DFT results

We ran optB88-vdW//rev-vdW-DF2 on the reaction Co(CO)3(NO)* → Co(CO)2(NO)* + CO* on Si-terminated CoSi2(111) precovered with 5.4 CH3 per nm² (1.12 nm² cell) (remark: the same calculation in rev-vdW-DF2 missed its lab check on clean surfaces' barriers; the surface itself rearranges) and found that its energy barrier for the surface reaction from the adsorbed initial state is 0.61 eV.
We ran optB88-vdW on rev-vdW-DF2 geometries on an ordered monolayer of the phosphonic acid C11H23O3P (R-PO(OH)2 → RPO3H* + H*, R = undec-10-enyl, H* on a surface anion) on bare (-111)-oriented monoclinic ZrO2 surface (2.25 molecules per nm², 1 per cell) (remark: this kind of calculation missed its lab check; such changes were mostly too negative; protons moved, so the layer isn't quite the equation's product) and found that its vacuum level shift ΔE_vac on coating, excluding band bending is -0.88 eV.
When a Cl atom (bonded to W) of intact adsorbed WCl5 on pristine copper (111) substrate (coverage 1.14 per nm²) is calculated with r2SCAN on r2SCAN+rVV10 geometries (remark: may be in another magnetic state; a charge-transfer final state, so the main line may lie higher), the Bader charge of Cl with the core hole (hole charge included) is 0.02 e and the core-hole-induced increase in the adsorbate's Bader electron count (overestimates CT) is 0.99.
We ran DFT-r2SCAN on a Ga atom (bonded to 4 O; 2.55 Å from the defect) at interstitial H (charge -1; as a hydroxyl; nearest metals Ga at 2.5 Å, In at 2.6 Å, In at 2.7 Å, Zn at 2.8 Å and In at 2.8 Å) in amorphous In-Ga-Zn oxide (In:Ga:Zn = 3:1:1) (remark: such values missed their lab check; a learned potential made the glass; it may ionize in a larger cell; metals trap two of the electrons, and in HSE06 such forms are almost never as stable as charge +1) and found that its ⁷¹Ga quadrupolar coupling constant C_Q is -22.8 MHz and its asymmetry ηQ of the quadrupole coupling tensor is 0.87.
When the band of the skeletal bend at CH bonded to two C and two Mo (mixed with the skeletal bend at CH bonded to two C and Mo; the lower in wavenumber of 2 such; one mode per cell) at the reacting site after the step C5H5* → C5H4* + H* (earlier: Cp is adsorbed alone) on pristine Mo(110) slab (1.1 nm² cell) is calculated with DFT-PBEsol (remark: such values missed their lab check in r2SCAN+rVV10; the product may have lower forms), the ω_harm is 569 1/cm.
When Si on Y's site next to Zr on Y's site in cubic Y2O3 (space group Ia-3) (in its lowest form at each charge) is calculated with DD-r2SCAN (remark: the supercell may bias an open shell's anisotropy; not checked against measurements), the min eig(Pij), elastic dipole tensor, q = -1, EF − E_VBM = 0 (positive for expansion) is -9.4 eV, the P2 (principal elastic dipole components ordered P1 ≤ P2 ≤ P3, positive = expansive), q = -1, EF = E_VBM is 3.0 eV and the largest elastic dipole eigenvalue at charge -1, Fermi energy at the valence-band maximum (positive if the lattice expands) is 4.8 eV.
We ran LAK with a full core hole on r2SCAN geometries on an O atom (of a hydroxyl; neighbours Zn at 1.98 Å (which has 4 O), Ga at 2.03 Å (5 O); H at 0.968 Å; 0.97 Å from the defect) at interstitial H (charge +1; as a hydroxyl; nearest metals Zn at 2.3 Å, Ga at 2.4 Å, Zn at 2.8 Å, Ga at 3.0 Å and Ga at 3.1 Å) in amorphous Ga-Zn oxide (Ga:Zn = 2:1) (remark: such values missed their lab check; a learned potential made the glass) and found that its ΔE_onset (O K-edge XAS, relative to the same atom without the defect) is 1.04 eV and its O K-edge absorption centroid shift relative to the same atom without the defect is 0.39 eV.
We ran r2SCAN on HSE06 geometries on Mg on a lattice site (Mg_{Ge}) in alpha-Ge (at the measured lattice, charge -1, spin 1/2, about Cs symmetry, nucleus: Ge with 4 Ge at 2.44 to 2.46 Å, 6.32 Å from the atom with the most spin, mean of 2 alike) (remark: not fully relaxed; probably depends on the cell's size; sensitive to the k-mesh; the isotropic part lacks core polarization) and found that its isotropic ⁷³Ge hyperfine constant is -1.78 MHz and its b(⁷³Ge) (hyperfine tensor with A∥ = a + 2b) is -1.41 MHz.
When the polar Pca2₁ phase of ZrO2 with 6.25 cat.% Lu and compensating vacancies on 1.56% of O sites ((001) film at 0% biaxial strain, one quasi-random Zr30Lu2O63 cell, uniform polarization reversal with oxygen crossing the cation planes, through Pbcm) is calculated with DFT-r2SCAN (remark: not checked against measurements), the ferroelectric switching energy barrier is 150.8 meV per formula unit, the energy offset of the reversed-polarization state from the starting state, without dopant migration is 2.0 meV per formula unit and the spontaneous polarisation along c, taken as half the switched charge is 67.5 μC/cm².
When an O atom (of a hydroxyl; neighbours Ga at 1.88 Å (which has 5 O), Zn at 2.02 Å (4 O); H at 0.994 Å; 0.99 Å from the defect) at interstitial H (charge +1; as a hydroxyl; nearest metals Zn at 2.2 Å, Ga at 2.3 Å, Zn at 2.4 Å, Zn at 2.6 Å and Ga at 2.6 Å) in amorphous gallium-zinc oxide (1:1 Ga:Zn) is calculated with DFT-r2SCAN (remark: such values missed their lab check; a learned potential made the glass; the sign means little, as η is near 1), the C_Q (e²qQ/h) of ¹⁷O is -4.95 MHz and the asymmetry ηQ of the quadrupole coupling tensor is 0.94.
When an In atom (bonded to 4 O and 1 H; to 5 O without the defect; 2.05 Å from the defect) at an O vacancy holding two H (charge 0; as two H on metals; the missing O was bonded to 2 In and 1 Zn; nearest metals Zn at 1.9 Å, In at 2.2 Å, In at 2.4 Å, Zn at 3.2 Å and In at 3.4 Å) in amorphous indium-zinc oxide (5:1 In:Zn) is calculated with HSE06 on r2SCAN geometries (remark: such values missed their lab check, which had only other elements; a learned potential made the glass; the structure isn't a minimum in HSE06), the ¹¹⁵In quadrupole coupling C_Q (eQV_zz/h) is -238 MHz.
When a complex of Li substituting for Zn and a missing O atom (Li_{Zn}–v_{O}) in wurtzite ZnO (charge 0, spin 1/2, about Cs symmetry, nucleus: O with 4 Zn at 1.94 to 1.99 Å, 1.94 Å from the atom with the most spin, mean of 2 alike, the higher in isotropic coupling's size of 2 such) is calculated with DFT-HSE06 (remark: this charge is never the stable one), the oxygen-17 hyperfine interaction tensor eigenvalue closest to zero is -21.0 MHz, the ¹⁷O A-tensor eigenvalue of intermediate magnitude is -21.1 MHz, the ¹⁷O principal hyperfine coupling constant (largest in magnitude) is -36.5 MHz and the core contribution to the ¹⁷O Fermi contact term is 3.84 MHz.
When the gas-phase protolysis MoHCp(CO)3 + HCOOH → Mo(HCOO)Cp(CO)3 + H2 is calculated with transition-state theory with Eckart tunneling on ωB97M-V//ωB97X-D3(BJ) (remark: this method missed its lab check on rates), the log₁₀ of the rate coefficient in cm³ molecule⁻¹ s⁻¹ at 100 °C in the high-pressure limit is -37.9, the log₁₀ of the rate coefficient in cm³ molecule⁻¹ s⁻¹ at 200 °C in the high-pressure limit is -32.9, the log₁₀ of the rate coefficient in cm³ molecule⁻¹ s⁻¹ at 300 °C in the high-pressure limit is -29.6 and the log₁₀ of the rate coefficient in cm³ molecule⁻¹ s⁻¹ at 400 °C in the high-pressure limit is -27.3.
When a complex of Ga substituting for Si and a Cu interstitial defect (Ga_{Si}–Cu_{i}) in α-quartz SiO2 (space group #154) (charge -1, spin 1/2, about C1 symmetry, nucleus: O with 2 Si at 1.62 Å, 3.0 Å from the atom with the most spin) is calculated with r2SCAN on HSE06 geometries (remark: this charge is never the stable one; in a test radical the isotropic part was over 25% off the all-electron value), the ¹⁷O isotropic hyperfine coupling constant is -19.0 MHz and the A_dip(¹⁷O) (A∥ = A_iso + 2A_dip) is -2.02 MHz.
When the reaction Mo(PF3)6* → Mo(PF3)5* + PF3* on Mo/Si-terminated tetragonal MoSi2(110) is calculated with RPBE//rev-vdW-DF2 (remark: this method puts whole depositions too far uphill), the reaction energy relative to isolated adsorbed species, without coadsorbate interactions is -0.16 eV.
We ran DFT-PBEsol on BeO in the layered hexagonal phase, with the layers constrained to be flat (stress-free) (remark: not checked against measurements) and found that its relative energy with respect to the wurtzite phase is 297.5 meV per formula unit.
We ran PBEsol on HSE06 geometries on an O vacancy with added NH (charge 0; 0.6 Å into the amorphous Al2O3 from the interface; nearest its centre are H at 0.5 Å, N at 0.5 Å and Al at 2.0 Å) in a stack of amorphous Al2O3 on amorphous InGa3Zn2O8 (remark: atoms' shifts narrowly missed their lab check; one small model of the interface; includes a wider rearrangement of the stack) and found that its defect-induced initial-state ΔEB(Ga 2p) for one atom at a distance of 3.1 Å from the defect center is -0.14 eV, its defect-induced O 1s XPS binding energy shift in the initial-state approximation for the one atom of the lower-valued of 2 types located 3.2 Å from the center of the defect is -0.25 eV, its initial-state O 1s core-level shift (CLS) in binding energy due to the defect for a single atom at 3.2 Å from its centre (higher in value of 2 inequivalent sites there) is 0.08 eV, its defect-induced initial-state ΔEB(O 1s) for one atom at a distance of 3.3 Å from the defect center is 0.57 eV and its defect-induced initial-state ΔEB(O 1s) for one atom at a distance of 3.4 Å from the defect center is 0.43 eV.
We ran r2SCAN ΔSCF on a Ti atom (bonded to 1 H at 2.04 Å, 3 N at 2.07 to 2.10 Å and 2 O at 2.16 to 2.38 Å; bonded to the added H; in the electrode's outer plane that the polarization points away from) at H on O's site (1.2 Å outside the electrode's outer plane that the polarization points away from) in a stack of orthorhombic Hf0.5Zr0.5O2 between TiN(111) electrodes with 5.6 more O per nm² (remark: atoms' shifts narrowly missed their lab check; one small model of the interface; the oxide has a head-to-head domain wall) and found that its Ti 2p3/2 CEBE (zero at EF, scale calibrated to one measured line) is 454.71 eV and its Ti 2p BE shift vs. the mean BE inside the defect-free electrode is -0.45 eV.
We ran HISS on Zn_Hf near the a-HfO2/a-In3GaZn2O8 interface (5.4 Å into the amorphous HfO2 from interface 1, at a site bonded to 6 O) (remark: one site in one model; involves a charge at which the stack's own anions bond to each other; the same calculation in HSE06 missed its lab check) and found that its effective U for charge state -1 is -1.00 eV.
When a C atom (bonded to 2 H and 2 C) of intact adsorbed Si(nPr)(OMe)3 on surface-hydroxylated anatase TiO2(001) (4.7 OH_t/nm²) (coverage 0.78 per nm²) is calculated with PBEsol ΔSCF on r2SCAN+rVV10 geometries (remark: its lab check passed, but had no case like this; the real surface's full reconstruction is left out), the binding energy Eb of the carbon 1s level with respect to the vacuum level of the surface without adsorbates (calibrated to one measured line) is 290.00 eV.
We ran RPBE on cubic Co (space group #225) (in shear on (111) along [11-2], other stresses relaxed) (remark: past the first instability in PBEsol) and found that its τ_true at shear strain γ = 10.5% is 3.88 GPa, its τ_true at shear strain γ = 12.2% is 3.97 GPa, its τ_true at shear strain γ = 14% is 4.03 GPa, its τ_true at shear strain γ = 15.8% is 3.94 GPa and its τ_true at shear strain γ = 17.5% is 3.69 GPa.
When Cl on O's site next to Cl on O's site in Cu2O (space group Pn-3m) (in its lowest form at each charge) is calculated with DD-r2SCAN (remark: not checked against measurements), the lowest principal value of the force dipole tensor at defect charge q = 0 (positive when it dilates the crystal) is -9.3 eV, the second-largest principal component of the elastic dipole tensor for charge state 0 (positive if the defect expands the lattice) is -5.1 eV and the highest principal component of the elastic dipole tensor, P_max (charge state 0, positive for expansion of the host) is -1.8 eV.
When K diffusion via vacancies in cubic Ni3Si (space group #221) (on Ni's site, paired with a vacancy of Ni) is calculated with optB86b-vdW on r2SCAN geometries (remark: the same calculation in r2SCAN missed its lab check), the activation energy of diffusion at a fixed vacancy concentration is 0.44 eV.
We ran DFT-PBEsol on wurtzite GaN with 8.33% In on the cation sublattice ((0001) film at -2% biaxial strain, one quasi-random Ga44In4N48 cell, uniform polarization reversal through the layered hexagonal structure) (remark: the same calculation in r2SCAN+rVV10 missed its lab check; real films switch at far lower fields) and found that its forward intrinsic coercive field (maximum-slope estimate from the switching path) is 51.3 MV/cm and its Ec (intrinsic, max. path slope, backward) is 51.2 MV/cm.